Simulation summary

Formula  Space group  Theory  Result
rhombohedral NaLaSe$_2$ (sodium lanthanum selenide)  #166  r²SCAN+rVV10  total magnetic moment per atom 0.00 μB per atom
tetragonal BiAsO$_4$  #141  hybrid DFT (HSE06)  calculated bandgap 4.86 eV